Compound & Space group & Case & Functional & Surface energy per unit area [J m-2] \\
\hline
NbSe2Br2 & P-1 & (01-1) surface & r²SCAN+rVV10 & 0.3 \\
RbScO2 & R-3m & (0001) surface & r2SCAN meta-GGA & 0.6 \\